Formula, Space group, Theory, Theoretical VBM–CBM gap [eV]
Re2TiBa4O12, "R-3m, #166", hybrid DFT (HSE06), 0.5
ZnSc2Si2, "P4/mbm, #127", hybrid DFT (HSE06), 0.0
SnPd7Sb2As2, "I4/mmm, #139", hybrid DFT (HSE06), 0.0
NbIrS4, Pmn21, hybrid DFT (HSE06), 0.9
SrCuScSe3, Cmcm, hybrid DFT (HSE06), 1.6
BiAgOF2, "Cmcm, #63", hybrid DFT (HSE06), 2.5
ilmenite-type manganese metagermanate, -, GW (G0W0 from r2SCAN), 3.6
Al2CoHf6, "P-62m, #189", DFT (r2SCAN), 0.0
Zr2Na5F13, "C2/m, #12", GW (G0W0 from r2SCAN), 11.3
TaPuO6, "C2/m, #12", r2SCAN+U, 1.4
RbCmCl4, P-1, r2SCAN+rVV10, 4.1
PaCsP2, "R-3m, #166", r2SCAN+rVV10, 1.4
C16H20CoMo6N6O22, "P-1, #2", r2SCAN+rVV10, 1.4
NpCaNa2Se4, "P2/m, #10", hybrid DFT (HSE06), 2.0
magnesium manganite (MgMn2O4), "Cm, #8", hybrid DFT (HSE06), 2.0
AlRhSc, "P-62m, #189", DFT (r2SCAN), 0.0